Computed values

aminated monoclinic HfO2(001), with 3.8 bridging NH2 and 3.8 bridging OH per nm², surface O atom (bonded to Hf, and to Mo of the adsorbate; 0.7 Å above the adsorbate-free surface's top heavy atom) beside reacted MoF6 (split into F5Mo (on O) and F (on Hf)), coverage 0.95 per nm² / HSE06 ΔSCF on r2SCAN+rVV10 geometries (remark: its lab check passed, but had no case like this; the surface is metastable, as it has a lower form; other products may be lower; less sure, as electrons probably drifted into a level that the hole pulls down) / core-level O 1s binding energy (from the vacuum level of the adsorbate-free surface, calibrated to one measured line): 536.05 eV / core-level O 1s binding-energy shift (relative to the substrate's own line): 1.35 eV